Calculated properties

GaIn2PSb2 (I-4m2), [001] axis strained uniaxially by +2% / PBE0 / calculated bandgap 0.9 eV
Ge3Si (P-3m1), +2% biaxial strain in the (11-20) plane / GFN1-xTB (tight binding) / calculated bandgap 0.0 eV